Computed values

Tl3CuZn2F9 [C2/m, No. 12] by r²SCAN -> effective density of states in the valence band at 300 K 1.1e+20 cm⁻³, spacing between the uppermost valence band and the next one of like spin 0.25 eV, depth of the opposite-spin valence-band top below the VBM 0.25 eV